Formula, Symmetry, Method, Calculated bandgap energy [eV]
Mn1 N1, "F-43m, No. 216", HSE06 hybrid DFT, 0.00
Cu6 Mn1 Pd1, "P-6m2, No. 187", r2SCAN meta-GGA, 0.00